rMS-RPBEl predicts that GaInAg2Se4 (I-42m) has a volume per atom of 27.0 Å3/atom.
PET-OMat-S (machine-learned potential) gives Sc4HfTiIr6 (C2/m) (+0.5% biaxial strain in the (100) plane) a volume per atom of 16.8 Å3/atom.